compound  case  theory  remark  result
Ir thermal ALD on Ir(111) with IrCl₃ as the precursor and Zn(C₂H₅)₂ as the co-reactant  doses: 10 Pa for 2 s then 100 Pa for 10 s, with 5 s purges  a mean-field microkinetic model on r2SCAN+rVV10//rev-vdW-DF2 (worse than guessing on published processes)  this model missed its lab check; no growth of Ir, with solid C favoured; that may be false, as this functional puts deposition too far uphill; the co-reactant alone keeps depositing its own metal; not yet steady  net growth per cycle of iridium at a deposition temperature of 100 °C 0.0070 atoms/nm²
thermal ALD of IrSi on Si-terminated IrSi(011) (axes b < a < c) from Ir(C2H4)2Cp, then SiH3Cl  doses: 10 Pa for 2 s then 100 Pa for 10 s, with 5 s purges  a mean-field microkinetic model on optB88-vdW//rev-vdW-DF2 (worse than guessing on published processes)  this model missed its lab check; growth from the precursor alone may be false; the model has no sink for the precursor's carbon, so any that stays limits growth; some by-products' volatility is assumed; self-limited growth, off the film's composition  net growth per cycle of iridium at a deposition temperature of 400 °C 6.5 atoms/nm²; net growth per cycle of silicon at a deposition temperature of 400 °C 11 atoms/nm²